Computed values

formula	space group	functional	remark	result
tetragonal ZnMg5O6	No. 123	r2SCAN	-	lattice thermal conductivity at 300 K, averaged over x, y and z 22.54 W/m-K; κ_L perpendicular to c at 300 K 25.92 W/m-K; c-axis component of the lattice thermal conductivity tensor at 300 K 15.79 W/m-K; mean phonon thermal conductivity κ_ph at 300 K, excluding phonon-isotope scattering 23.67 W/m-K
hexagonal Sn4GaZnMn6	No. 191	r2SCAN	doubtful; without LO-TO splitting	maximum zone-center phonon frequency (no LO-TO splitting) 303 cm-1
trigonal In2MgRh3	No. 164	PBEsol	-	B_0 163 GPa
orthorhombic ZnSiO3	No. 38	GW (G0W0@r2SCAN)	-	calculated E_g^dir 5.823 eV